Rb$_2$MoOCl$_5$ in I4mm, +1% biaxial strain in the (110) plane by HSE → theoretical E$_{gap}$ 2.67 eV
hafnium gallium carbide (Hf$_2$GaC) in R3m by SOGGA11 → density of electronic states g(E) within roughly 0.2 eV on either side of the Fermi level 0.262 states/eV per atom, average band velocity magnitude at E$_F$ 6.025 10⁵ m/s
TaNb3B4 in Pm-3m, +1.6% uniaxial strain along [110], other dimensions held by DFT-LDA → density of electronic states g(E) within roughly 0.2 eV on either side of the Fermi level 0.223 states/eV per atom
yttrium scandium antimonide (YScSb) in I4/mmm by N12 → volume per atom 24.4 Å³ per atom
Sr$_2$PtAuZn$_{12}$ intermetallic in I4/mmm by GGA-PBEsol → volume per atom 18.8 Å³ per atom
Sn$_3$Mg$_2$SeTe$_4$ in R3m by r²SCAN → density of electronic states g(E) within roughly 0.2 eV on either side of the Fermi level 0.013 states/eV per atom
SbTeO in I4/mmm by MACE-MPA-0 (machine-learned potential) (remark: doubtful: it relaxed to a cell whose proportions differ from the given one's by over 8%; without LO-TO splitting) → top zone-centre optical mode 342 1/cm
LiHfPd$_2$ intermetallic in Fm$\bar{3}$m by SCAN → volume per atom 15.6 Å³ per atom